First-principles data

Formula	Symmetry	Method	Enthalpy of formation [eV per atom]
Mg2AlNbO6	R3	DFT-PBEsol	-2.8
Hf₃Pt₂Ru₂Sb₄Ti	C2	DFT-r2SCAN	-0.9